Computed values

| Compound | Symmetry | Case | Theory | Remark | Formation energy [eV] |
|---|---|---|---|---|---|
| Mo4S6TeSe | Cm | neutral S on the Mo site (site 4 of 4), 24-site supercell, all Δμ = 0 relative to the elemental phases | r²SCAN+D3(BJ) | - | 5.35 |
| rock-salt ZnO | Fm-3m | neutral O vacancy, 32-atom cell, Zn-rich | MACE-MPA-0 (machine-learned potential) | - | 1.79 |
| WS2 | - | neutral W vacancy in a sheet, 36-atom cell, W-rich | revPBE | doubtful: it includes the strain energy of another functional's geometry | 6.42 |
| ordered Sn0.75Ge0.25O2 | Immm | neutral O vacancy (site 2 of 3), 24-site supercell, all Δμ = 0 relative to the elemental phases | PBE+D3 | doubtful: it includes the strain energy of another functional's geometry | 3.59 |
| MgAg6Zn | P4/mmm | neutral Zn-on-Mg antisite, 32-atom cell, from the pure elements | PBEsol | - | 0.57 |
| InGaNAs | R3m | neutral In on the Ga site, 28-site supercell, all Δμ = 0 relative to the elemental phases | PET-MAD-S 1.6 (machine-learned potential) | - | -0.50 |
| Mg6CdZnO8 | P2/m | neutral Mg vacancy (site 4 of 4), 32-site supercell, all Δμ = 0 relative to the elemental phases | WC | doubtful: it includes the strain energy of another functional's geometry | 8.63 |
| HfNbCN | R3m | neutral O interstitial, 28-atom cell, from the pure elements | r2SCAN | doubtful | 0.04 |
| Bi5SbSeTe5 | P3m1 | neutral Sb interstitial, 36-atom cell, from the pure elements | MACE-MPA-0+D3(BJ) (machine-learned potential) | - | 1.79 |
| TiSnS4 | P-3m1 | neutral S vacancy (next to 3 Sn), 24-site supercell, all Δμ = 0 relative to the elemental phases | PBE+D3(BJ) | - | 1.75 |
| chromite (FeCr2O4) | - | neutral Cr vacancy, 28-site supercell, all Δμ = 0 relative to the elemental phases | revPBE | doubtful: it includes the strain energy of another functional's geometry | 0.93 |
| inverse Heusler Mn2CoSi | - | neutral Mn vacancy (next to 4 Mn and 4 Si), 32-site supercell, all Δμ = 0 relative to the elemental phases | PBE | doubtful | 0.54 |
| CoNiSi4 | P4/mmm | neutral Si on the Co site, 24-site supercell, all Δμ = 0 relative to the elemental phases | PBE | doubtful: it includes the strain energy of another functional's geometry | 3.81 |
| SiO2 | C2 | neutral O vacancy (site 4 of 5), supercell of 36 atoms, under oxygen-rich conditions | PBE | doubtful: it includes the strain energy of another functional's geometry | 5.19 |
| PtCoFe6 | R-3m | neutral Fe on the Pt site, 32-site supercell, all Δμ = 0 relative to the elemental phases | PBEsol | - | 0.18 |
| ordered Ta0.5Nb0.5C | P-6m2 | neutral B in an interstitial position, 48-site supercell, all Δμ = 0 relative to the elemental phases | PBE | doubtful: it includes the strain energy of another functional's geometry | 2.27 |
| cubic perovskite SrTiO3 | - | neutral O vacancy, 35-site supercell, all Δμ = 0 relative to the elemental phases | AM05 | doubtful: it includes the strain energy of another functional's geometry | 5.28 |
| BiSb3Te6 | Cm | neutral Te vacancy (next to 2 Bi), 30-site supercell, all Δμ = 0 relative to the elemental phases | PBE+D3(BJ) | - | 1.12 |
| ordered InTe0.5Se0.5 | Pmn2_1 | neutral In vacancy (site 1 of 4), 32-site supercell, all Δμ = 0 relative to the elemental phases | r²SCAN+rVV10 | doubtful: it includes the strain energy of another functional's geometry | 2.19 |
| RbZn4As3 | P4/mmm | neutral Zn vacancy, 32-site supercell, all Δμ = 0 relative to the elemental phases | PBE | doubtful | 0.89 |
| SnSi5C6 | P3m1 | neutral Si on the Sn site, 48-site supercell, all Δμ = 0 relative to the elemental phases | PET-OMAD-S+D3(BJ) (machine-learned potential) | - | -3.20 |
| Al2AsPO8 | P222 | neutral As-on-Al antisite (site 2 of 2), 24-atom cell, from the pure elements | r2SCAN | doubtful: it includes the strain energy of another functional's geometry | 6.79 |
| CsOs2O6 | I4_1/amd | neutral Cs vacancy, 36-site supercell, all Δμ = 0 relative to the elemental phases | MACE-MPA-0 (machine-learned potential) | - | 3.14 |
| SnGe3 | P63mc | neutral Ge vacancy (next to 3 Ge and 1 Sn), 32-atom cell, Ge-rich | PBEsol | doubtful: it includes the strain energy of another functional's geometry | 2.04 |
| Nb2Se3 | P-1 | neutral interstitial Se, supercell of 30 atoms, under selenium-rich conditions | PBE | - | 3.08 |
| NbMoS4 | P-6m2 | neutral Mo on the Nb site, 24-site supercell, all Δμ = 0 relative to the elemental phases | LDA | doubtful: it includes the strain energy of another functional's geometry | 0.29 |
| WSe2 | - | neutral Se vacancy in a sheet, supercell of 36 atoms, under tungsten-rich conditions | PBEsol | - | 1.94 |
| TiNb2Al9 | C2/m | neutral Nb vacancy, 36-site supercell, all Δμ = 0 relative to the elemental phases | MACE-MPA-0 (machine-learned potential) | - | 2.52 |
| TaNb2P3 | Cm | neutral Nb vacancy (site 4 of 4), 36-atom cell, from the pure elements | PBEsol | doubtful | 4.76 |
| NaZn13 | Fm-3c | neutral Zn vacancy (12-fold site), supercell of 28 atoms, under zinc-rich conditions | MACE-MPA-0 (machine-learned potential) | - | 0.06 |
| wurtzite AlAs | - | neutral Al vacancy, supercell of 48 atoms, under arsenic-rich conditions | LDA | - | 3.29 |
| In3NPAs | P3m1 | neutral N vacancy, 24-site supercell, all Δμ = 0 relative to the elemental phases | r2SCAN | - | 0.28 |